## zinc-blende ZnS in F-43m, #216
GW (G₀W₀@HSE06) results
theoretical bandgap energy: 3.90 eV
measured: band gap = 3.7 eV (zincblende, 300 K)

## Zr2TiGa in P4/mmm, #123
r2SCAN results
theoretical bandgap energy: 0.00 eV

## In3Li in Pm-3m, #221, lattice fixed to that of In3Ga
HISS+SOC results
theoretical bandgap energy: 0.00 eV

## Mg2CdZnTe2Se2 in Pmm2
HISS results
theoretical bandgap energy: 2.51 eV

## half-Heusler TiPtGe, (001) in-plane biaxial strain of +1.6%
LDA results
theoretical bandgap energy: 0.75 eV

## CdI2-type ZrTe2, under uniaxial strain of +3% in the [11-20] direction, other dimensions fixed
r2SCAN results
theoretical bandgap energy: 0.00 eV

## Ac2Lu2TeS5 in Amm2, #38
HSE06 results
theoretical bandgap energy: 0.92 eV

## Ta4Nb5 in P-3m1
TM results
theoretical bandgap energy: 0.00 eV

## Zr2Pt2GaSb in I-42d, at 2 GPa
SCAN0 results
theoretical bandgap energy: 2.28 eV

## Ga3Al2N2Sb3 in R3m
HSE06 results
theoretical bandgap energy: 0.00 eV

## Rb2TeSOF4 in Cm, #8
r2SCAN+D4 results
theoretical bandgap energy: 2.60 eV

## WC-type RuB, +3.6% biaxial strain parallel to (11-20), zero out-of-plane strain
HSE06 results
theoretical bandgap energy: 0.00 eV